Calculated properties

RhYGe in #62
functional: r2SCAN+rVV10
shear modulus G: 62 GPa
elastic modulus: 162 GPa

Co5Ta3B2 in #127
functional: r2SCAN
shear modulus G: 140 GPa
elastic modulus: 355 GPa